DFT results

NaCl-type sodium iodide by PBE+D3 -> total (electronic + ionic) dielectric constant 7; vs expt.: static permittivity 7.28 (NaCl type)